| Crystal | Space group | Method | Formation energy [eV/atom] |
|---|---|---|---|
| monoclinic RhSb₃Se₆S₂ | C2/m | r2SCAN+D3(BJ) | -0.31 |